FGT in P6_3/mmc, #194 | HSE06 | calculated Eg: 0.0 eV
Pt/Co3/Pd2/Zn1 stack under −2% strain | spin-polarised PBEsol | E_vac − EF: 4.53 eV
CaYCuBr6 in C2 | r2SCAN+rVV10 | ρ_calc: 4.04 g/cc | energy above the lowest-energy combination of other phases: 44 meV per atom | energy of cohesion: 3.92 eV/atom
beta-PdCu(110) | r2SCAN | work function: 5.0 eV